DFT results

Cs₂SnBr₂Cl₂I₂ in Fmmm by M06-SX (remark: doubtful: it includes the strain energy of another functional's geometry) -> energy of mixing from Cs2SnBr4I2 and Cs2SnCl4I2 in the I4/mmm structure 4.018 meV/atom